DFT results

## Tl2CuHgBr5 (Cmc21)
r2SCAN+rVV10 results
mercury 5d band centre (filled states only, valence band top at zero): -7.09 eV
number of electrons in occupied 4p states per Br atom: 5.4
bromine 4p band centre (filled states only, valence band top at zero): -3.23 eV

## K2NaGaP2 (Ibam)
r2SCAN+rVV10 results
phosphorus 3p band centre (filled states only, valence band top at zero): -1.37 eV

## K2PbCl8 (C2/m)
r2SCAN+rVV10 results
chlorine 3p band centre (filled states only, valence band top at zero): -1.41 eV

## Y4Cu6MnS10 (P-1)
r²SCAN results
sulfur 3p band centre (filled states only, valence band top at zero): -3.71 eV

## BaLuAgSe3 (Cmcm)
r2SCAN+rVV10 results
lutetium 4f band centre (filled states only, valence band top at zero): -4.89 eV
number of electrons in occupied 4p states per Se atom: 5.0
selenium 4p band centre (filled states only, valence band top at zero): -2.42 eV

## RhSbBr6 (C2)
r2SCAN+rVV10 results
bromine 4p band centre (filled states only, valence band top at zero): -2.90 eV

## Tl2PtCl6 (Fm-3m)
r2SCAN+rVV10 results
chlorine 3p band centre (filled states only, valence band top at zero): -2.06 eV

## Ag2CuPSe4 (I-4)
r²SCAN results
selenium 4p band centre (filled states only, valence band top at zero): -3.33 eV

## Ac2GeI2 (P-3m1)
r2SCAN+rVV10 results
germanium 4p band centre (filled states only, valence band top at zero): -0.53 eV
number of electrons in occupied 5p states per I atom: 5.2
iodine 5p band centre (filled states only, valence band top at zero): -3.16 eV

## smithite (AgAsS2) (C2/c)
r²SCAN results
sulfur 3p band centre (filled states only, valence band top at zero): -3.13 eV

## K2In2As3 (P21/c)
r2SCAN+rVV10 results
arsenic 4s band centre (filled states only, valence band top at zero): -9.83 eV
number of electrons in occupied 4p states per As atom: 3.9
arsenic 4p band centre (filled states only, valence band top at zero): -1.82 eV

## K3BAs2 (C2/c)
r2SCAN+rVV10 results
arsenic 4p band centre (filled states only, valence band top at zero): -1.64 eV

## Bi2TeI (R-3m)
r2SCAN+rVV10 results
tellurium 5p band centre (filled states only, valence band top at zero): -3.16 eV
number of electrons in occupied 5p states per I atom: 5.3
iodine 5p band centre (filled states only, valence band top at zero): -3.34 eV

## Tl2ReBr2Cl4 (I4/mmm)
r2SCAN+rVV10 results
bromine 4p band centre (filled states only, valence band top at zero): -2.49 eV
number of electrons in occupied 3p states per Cl atom: 5.4
chlorine 3p band centre (filled states only, valence band top at zero): -2.98 eV

## CaIn2As2 (P63/mmc)
r2SCAN+rVV10 results
arsenic 4p band centre (filled states only, valence band top at zero): -3.12 eV

## KTl2InBr4 (P2/m)
r2SCAN+rVV10 results
indium 5s band centre (filled states only, valence band top at zero): -2.79 eV
number of electrons in occupied 5p states per In atom: 0.9
number of electrons in occupied 4p states per Br atom: 5.5
bromine 4p band centre (filled states only, valence band top at zero): -2.69 eV

## NaTlAg2Cl6 (R3)
r2SCAN+rVV10 results
chlorine 3p band centre (filled states only, valence band top at zero): -2.77 eV

## Bi5CuS8 (F-43m)
r2SCAN+rVV10 results
sulfur 3p band centre (filled states only, valence band top at zero): -2.66 eV

## RbGeI2Br (Cm)
r2SCAN+rVV10 results
iodine 5p band centre (filled states only, valence band top at zero): -2.83 eV
number of electrons in occupied 4p states per Br atom: 5.4
bromine 4p band centre (filled states only, valence band top at zero): -3.41 eV

## TlAuBr6 (P-1)
r2SCAN+rVV10 results
bromine 4p band centre (filled states only, valence band top at zero): -1.52 eV

## Ba3SrBi6Se13 (P21/m)
r2SCAN+rVV10 results
selenium 4p band centre (filled states only, valence band top at zero): -2.04 eV

## Rb4La3BiS8 (R-3m)
r2SCAN+rVV10 results
bismuth 6s band centre (filled states only, valence band top at zero): -9.35 eV
number of electrons in occupied 6p states per Bi atom: 2.1
number of electrons in occupied 3p states per S atom: 4.9
sulfur 3p band centre (filled states only, valence band top at zero): -1.14 eV

## LiTlZnBr4 (P21/m)
r2SCAN+rVV10 results
bromine 4p band centre (filled states only, valence band top at zero): -1.51 eV

## Ag3Sc3ZrTe8 (R-3m)
r2SCAN+rVV10 results
tellurium 5s band centre (filled states only, valence band top at zero): -11.27 eV
number of electrons in occupied 5p states per Te atom: 4.7
tellurium 5p band centre (filled states only, valence band top at zero): -2.84 eV

## BiAuSeS (R3m)
r2SCAN+rVV10 results
selenium 4p band centre (filled states only, valence band top at zero): -2.58 eV
number of electrons in occupied 3p states per S atom: 4.7
sulfur 3p band centre (filled states only, valence band top at zero): -2.96 eV

## KNiPuS3 (Cmcm)
r²SCAN results
plutonium 5f band centre (filled states only, valence band top at zero): -1.36 eV
number of electrons in occupied 3p states per S atom: 4.6
sulfur 3p band centre (filled states only, valence band top at zero): -3.23 eV

## SbICl4 (P1)
r2SCAN+rVV10 results
chlorine 3p band centre (filled states only, valence band top at zero): -2.54 eV

## KCaBiBr6 (P-31c)
r2SCAN+rVV10 results
bromine 4p band centre (filled states only, valence band top at zero): -1.19 eV

## Cs4BiSbCl12 (I41/amd)
r2SCAN+rVV10 results
antimony 5s band centre (filled states only, valence band top at zero): -9.70 eV
number of electrons in occupied 5p states per Sb atom: 2.2
number of electrons in occupied 3p states per Cl atom: 5.5
chlorine 3p band centre (filled states only, valence band top at zero): -2.45 eV

## Rb2BaNp2S7 (I4/mmm)
r2SCAN+rVV10 results
neptunium 5f band centre (filled states only, valence band top at zero): -1.40 eV
number of electrons in occupied 3p states per S atom: 4.6
sulfur 3p band centre (filled states only, valence band top at zero): -2.19 eV

## RbLaS2 (R-3m)
r2SCAN+rVV10 results
sulfur 3p band centre (filled states only, valence band top at zero): -0.91 eV

## TlYSiS4 (P21/m)
r2SCAN+rVV10 results
sulfur 3p band centre (filled states only, valence band top at zero): -2.08 eV